Formula; Symmetry; Case; Method; Remark; Result
ligand-anion loss from TiCl3(Me-amd) by dissociative electron attachment in the gas phase, forming Me-amd⁻ and neutral TiCl3; -; Me-amd: N,N'-dimethylacetamidinato; r²SCAN-D4//ωB97X-D3(BJ); not checked against measurements; thermochemical threshold energy at 0 K 2.07 eV
zincblende GaAs; F-43m; Ir-for-Ga substitution (IrGa), charge +1, spin 1/2, about C3v symmetry, nucleus: Ir with 4 As at 2.38 to 2.40 Å, part of the defect and with the most spin; DD-PBE0 on HSE06 geometries; sensitive to the k-mesh; net spin on the atom (in its Voronoi cell) 0.390 electrons
tetragonal Ru2Al3; I4/mmm; Co diffusion by exchange with a vacancy, occupying the Al lattice site, associated with a missing Al atom; RPBE on r²SCAN geometries; "the same calculation in r2SCAN missed its lab check; an upper bound"; activation energy of diffusion at a fixed vacancy concentration 0.71 eV
perovskite SrZrO3 with 1 Mg for Zr and 2 Nb for Zr in 8 formula units; -; lowest arrangement found, stress-free, space group P-1, pseudocubic axes a ≤ b ≤ c, single domain at 0 K and fixed strain; DFT (LDA); the same calculation in r2SCAN+rVV10 missed its lab check; "mean static permittivity 40.1; static permittivity along a 40.9; static permittivity along b 42.1; static permittivity along c 37.2"
near-interface As vacancy at Al2O3 on As-terminated GaAs(001); -; 3.6 Å into the GaAs from interface 1, the upper As-terminated (001) face of GaAs against Al2O3, at a site bonded to 4 Ga; DFT (r2SCAN); "one site in one model; includes a wider rearrangement of the stack; the defect moves or rebonds away from this site; not converged with the cell's size; the same calculation in HSE06 missed its lab check"; transition level above valence band of GaAs (+1/-1) 0.35 eV
vitreous InGaZnO4; -; reaction In-O + H2 → In-H + H-O of one molecule with one In-O bond, for cleavage of one typical In–O bond of length 2.26 Å, In center bound to 6 O, departing O bound to 2 Zn and 2 In, angles at O of 90°, 99° and 132° to the bond; transition-state theory on r²SCAN+rVV10; "not checked against measurements; a learned potential made the glass; reducing the cations instead may be far more favourable; no tunnelling or back reaction"; "log10 of the prefactor in s⁻¹ (including the zero-point term, 25 °C) 12.9; log10 of the prefactor in s⁻¹ (including the zero-point term, 400 °C) 12.7; log10 of the prefactor in s⁻¹ (including the zero-point term, 900 °C) 12.5"
hydroxylated MgO(111), bridging OH density 13.1/nm²; -; band of the antisymmetric deformation of CH3 bonded to N (12 modes per cell) at the reacting site after the step O-H* + Hf(NMe2)4 → O-Hf(NMe2)3* + HNMe2, computational cell 0.9 nm² in area; r²SCAN+rVV10; "not checked against measurements; the product may have lower forms"; infrared intensity (per cell, field normal to the surface) 12 km/mol
2H-AlN; -; Ag-for-Al substitution (AgAl), S = 3/2 center, net charge +1, symmetry ~C3v; PBEsol on HSE06 geometries; -; "net spin on all the Ag atoms 0.60 electrons; net spin on all the Al atoms 0.10 electrons; net spin on all the N atoms 2.29 electrons"
polar orthorhombic Hf0.5Zr0.5O2 (space group Pca2_1) with 9.38% of the cations replaced by Sc and 9.38% by V; -; relaxed lattice parameters and positions (zero stress), one Hf13Zr13Sc3V3O64 SQS, no configurational averaging; hybrid DFT (HSE06); not checked against measurements; calculated band gap (counting any defect levels) 3.38 eV
diffusion of B along the boundary of a Σ7 (321)[-111] symmetric tilt bicrystal of fcc Rh; -; -; DFT (r2SCAN); this method missed its lab check; "migration barrier of the interstitial B (along [-111]) 1.10 eV; migration barrier of the interstitial B (along [1-45]) 1.69 eV"
cubic PtAl2; Fm-3m; C trapped at a vacancy of Al; RPBE on rescaled r²SCAN geometries; "not checked against measurements; the lowest interstitial has a host atom off its site, which may take a high barrier to reach; in the undisturbed crystal it would dissolve less, bind to vacancies more strongly and perhaps move faster"; "log10 of the vacancies per host atom needed to trap half of the C (100 °C) -7.3; log10 of the vacancies per host atom needed to trap half of the C (400 °C) -3.9; log10 of the vacancies per host atom needed to trap half of the C (800 °C) -2.3"
HfSiO4; I41/amd; Si on Hf's site next to interstitial H, charge +2, spin 1/2, about C1 symmetry; r²SCAN on HSE06 geometries; -; "net spin on all the H atoms 0.00 electrons; net spin on all the Hf atoms -0.02 electrons; net spin on all the O atoms 1.03 electrons; net spin on all the Si atoms -0.02 electrons"
cubic Y2O3; Ia-3; Sc migration by the vacancy mechanism, path: the lowest for long-range travel, on Y's site, paired with a vacancy of Y, charge -3; DFT (r2SCAN); not checked against measurements; migration barrier 2.72 eV
Ca-substituted polar orthorhombic Hf0.75Zr0.25O2 with Ca on 6.25% of cation sites and 3.12% of the O sites vacant to compensate it; -; stress-free, one Hf23Zr7Ca2O62 SQS, monodomain, 1 = long axis, 3 = polarization direction with fluorite as the nonpolar reference; DFT (PBEsol); not checked against measurements; "piezoelectric constant d33 -1.8 pm/V; piezoelectric constant d31 -1.1 pm/V; piezoelectric constant d32 -2.9 pm/V; piezoelectric constant d15 -2.1 pm/V; piezoelectric constant d24 7.4 pm/V; piezoelectric constant d33,f of a clamped film (along c) -3.09 pm/V"
luzonite Ga3AlAs4; P-43m; Rh on Ga's site, an ordered alloy; DD-RSH-CAM; -; "distance from the Rh atom to its nearest neighbour, As (charge -1) 2.45 Å; displacement of the Rh atom from the lattice site (charge -1) 0.01 Å; distance from the Rh atom to its nearest neighbour, As (charge -2) 2.41 Å; displacement of the Rh atom from the lattice site (charge -2) 0.23 Å"
reaction Ni(tmeda)Cl* → Ni(tmeda)* + Cl* on Ni(111); -; tmeda: tetramethylethylenediamine; harmonic transition-state theory on rev-vdW-DF2; this method missed its lab check on barriers; "log10 of the forward rate constant in s⁻¹ (200 °C) 12.0; log10 of the forward rate constant in s⁻¹ (300 °C) 12.1; log10 of the forward rate constant in s⁻¹ (400 °C) 12.1; log10 of the backward rate constant in s⁻¹ (300 °C, per site at unit coverages) 10.3"
first transition state in the aqueous oxidation of the Si-H bond of Si(OSiH3)(SiH3)2-H (a cluster model of silicon's native oxide) by peracetic acid with HF; -; "3 further explicit waters, etchant at 1 mol/L, its parts already together, multistep oxidation; at this point: Si-O forms and 3 H transfers"; ωB97M-V/SMD//B3LYP-D4; -; "Si-H Wiberg bond order (bond to the leaving group) 0.79; intrinsic atomic orbital charge on the central Si 0.69 e; intrinsic atomic orbital charge on the leaving H -0.24 e; Si-O Wiberg bond order (forming bond) 0.24"
rhombohedral Bi2Te3; -; B-for-Te substitution (BTe), 6c site, 3 Bi and 2 Te neighbors at an average distance of 3.36 Å; r²SCAN+rVV10; -; "distance from the B atom to its nearest neighbour, Te (charge +5) 2.17 Å; displacement of the B atom from the lattice site (charge +5) 4.18 Å; distance from the B atom to its nearest neighbour, Te (charge +4) 2.18 Å; displacement of the B atom from the lattice site (charge +4) 3.36 Å"
a-In-Ga-O (cation ratio In:Ga = 2:1); -; O atom (bonded to 3 In and 1 Ga at 1.94 to 2.31 Å), pristine, quenched model 8; HSE06 on r²SCAN geometries; "such values missed their lab check; a learned potential made the glass"; quadrupole coupling C_Q of ¹⁷O 2.85 MHz
SiBCN glass (H atomic fraction 8%, model stoichiometry Si28B24N54C8H10); -; reaction B-C + CH3OH → B-OCH3 + H-C of one molecule with one B-C bond, reaction at B having 2 B–N and 1 B–C bonds, cleaving a representative 1.6 Å bond to C that is 4-fold coordinated by B at 108°, 118° and 119° to the cleaved bond; r²SCAN+rVV10; "this method missed its lab check on reaction energies; the glass is a bond-switching model; this glass's gap and easiest reactions may be those of defects"; "free energy of reaction (each gas at 1 bar, 25 °C) 1.37 eV; free energy of reaction (each gas at 1 bar, 400 °C) 2.15 eV; free energy of reaction (each gas at 1 bar, 900 °C) 3.15 eV"
a free-standing (111) film of 6 cation layers cut from polar orthorhombic (Pca21) ZrO2; -; polar axis c, with 1 × (OH⁻ added on the positive face and H⁺ added on the negative face), doped with 2 N for O and 1 O vacancy per 46 Å² cell, dopants in the outermost cation layer at the polarization's positive face; one-shot HSE06 on r²SCAN+rVV10 orbitals and geometries; "the same calculation in r2SCAN+rVV10 missed its lab check; includes a lasting rearrangement of the host; the doped film is only metastable with the dopants in the middle"; segregation energy from the film's middle (negative if favorable) -0.963 eV per N
hexagonal BN; P63/mmc; hexagonal layered structure stretched along [10-10], all other stress components relaxed; HSE06 on r²SCAN+rVV10 geometries; the same calculation in r2SCAN+rVV10 missed its lab check; ideal tensile strength (estimated at r2SCAN+rVV10's peak strain) 94.9 GPa
hexagonal TaSi2; P6222; Be diffusion by exchange with a vacancy, substitutional on the Si site, paired with a Si vacancy, chemical potentials limited by the elemental phases or spontaneous vacancy formation, competing compounds neglected; RPBE on r²SCAN geometries; "the same calculation in r2SCAN missed its lab check; diffusion in real samples may be far faster"; "activation energy of diffusion with equilibrium vacancies (Ta-rich) 2.09 eV; activation energy of diffusion with equilibrium vacancies (Si-rich) 2.76 eV"
tetragonal rutile SnO2; -; Au-for-Sn substitution (AuSn), charge 0, spin 1/2, about C2h symmetry, nucleus: Sn with 6 O at 2.05 to 2.07 Å, 5.73 Å from the atom with the most spin, mean of 4 alike; hybrid DFT (HSE06); the isotropic part lacks core polarization; "principal ¹¹⁹Sn hyperfine value (smallest in size) 6.44 MHz; principal ¹¹⁹Sn hyperfine value (middle in size) 6.84 MHz; principal ¹¹⁹Sn hyperfine value (largest in size) 7.26 MHz"
WN; Pm-3m; Ga migration by the interstitial mechanism; RPBE on r²SCAN geometries; not checked against measurements; "migration barrier (in all three dimensions) 5.11 eV; solution energy at the highest saddle (against bulk Ga) 6.85 eV"
MFM capacitor at V = 0 (film: Pca21 Hf0.5Zr0.5O2 (001), both electrodes: Mo (110)); -; 8 cation planes thick, ordered alloy, bcc Mo strained to fit the film, single domain, polarization counted from cubic fluorite, with Si in place of all the outermost cations at its top interface, at the top electrode; LDA on r²SCAN+rVV10 geometries; "the same calculation in r2SCAN+rVV10 missed its lab check; an interface reacted; includes any change in the interface's bonding"; change in the electron barrier on polarization switching (pointing away from the electrode minus toward it) 0.72 eV
an adlayer of atomic P on Al-terminated Ni2Al3(10-11); -; 1.21 nm² cell; rev-vdW-DF2; -; "work function (10.8 per nm²) 5.28 eV; mean Bader charge per adsorbate (10.8 per nm²) -0.86 e; work function (12.4 per nm²) 5.16 eV; mean Bader charge per adsorbate (12.4 per nm²) -0.68 e; work function (13.2 per nm²) 5.18 eV; mean Bader charge per adsorbate (13.2 per nm²) -0.71 e"
(111) face of bare silver; -; ordered monolayer of the phosphonic acid C6H7O3P (R-PO(OH)2 → RPO3* + H2, R = phenyl), 3.47 molecules per square nanometre, with 1 in the computational cell; optB88-vdW on rev-vdW-DF2 geometries; "this kind of calculation missed its lab check; such changes were mostly too negative; noisy by about 0.05 eV"; change in work function on coating 0.02 eV
amorphous As2Se3; -; one CH4 molecule, at one cell's bottleneck, centred 2.43 Å from the nearest atom of the undisturbed glass, closest contact H to Se 2.44 Å; PBE0-D3(BJ) on r²SCAN+rVV10 geometries; "not checked against measurements; a learned potential made the glass; a lower path may be missing"; "barrier to permeation (highest point of the easiest path through the glass, relative to the free gas) 0.60 eV; barrier to diffusion (highest point of the easiest path through the glass, relative to the lowest site) 0.86 eV"
GaP; F-43m; Mg on Ga's site at the Ga core of the Lomer edge dislocation, Burgers vector 1/2⟨110⟩, line along ⟨110⟩, glide plane (001), core structure: 5/7 ring, one defect per 15.4 Å of line; DFT (r2SCAN); "this method missed its lab check in Si; includes the potential of a charged line, which depends on the cell; the crystal between the cell's cores is strongly sheared"; "binding energy to the dislocation (positive if they attract, Fermi level 0.34 eV above the valence band) 0.64 eV; binding energy to the dislocation (positive if they attract, Fermi level 1.14 eV above the valence band) 0.49 eV"
4H-SiC; -; complex formed by a Sc-for-Si substitution and a vanadium-for-Si substitution, 4H polytype, charge +1, spin 1/2, on the quasi-cubic site of Si and the quasi-cubic site of Si, about C1 symmetry, nucleus: Sc with 5 C at 2.08 to 2.94 Å, part of the defect, 2.17 Å from the atom with the most spin; r²SCAN on HSE06 geometries; -; net spin on the atom (in its Voronoi cell) 0.101 electrons
gaseous SeOCl2; -; name: dichlorooxoselenium; binary-encounter-Bethe (BEB) theory on G0W0 levels//ωB97X-D3(BJ); not checked against measurements; "electron-impact ionization rate coefficient (Maxwellian electrons, kT = 2 eV) 1.8e-16 m³/s; electron-impact ionization rate coefficient (Maxwellian electrons, kT = 3 eV) 1.8e-15 m³/s; electron-impact ionization rate coefficient (Maxwellian electrons, kT = 5 eV) 1.4e-14 m³/s; electron-impact ionization rate coefficient (Maxwellian electrons, kT = 10 eV) 7.7e-14 m³/s"